{"compound": "BaCeAgSe2S", "space_group": "Cmcm, orthorhombic", "method": "r²SCAN+rVV10", "electron mass (along a) [m_e]": 0.67, "electron mass (along b) [m_e]": 0.84, "electron mass (along c) [m_e]": 1.3}
{"compound": "gold fluoride AuF4", "space_group": "Fdd2, orthorhombic", "method": "r2SCAN meta-GGA", "electron mass (along b) [m_e]": 6.0, "electron mass (along a) [m_e]": 9.9, "electron mass (along c) [m_e]": 10}
{"compound": "Zr3Sn2S8", "space_group": "C2/m", "method": "r²SCAN+rVV10", "electron mass (at 9° from a) [m_e]": 0.34, "electron mass (along b) [m_e]": 0.42, "electron mass (at 9° from the normal to the ab plane) [m_e]": 3.3}
{"compound": "Na2Li2ZrO4", "space_group": "C2/m", "method": "r2SCAN meta-GGA", "electron mass (at 16° from a) [m_e]": 0.59, "electron mass (at 16° from the normal to the ab plane) [m_e]": 0.69, "electron mass (along b) [m_e]": 0.83}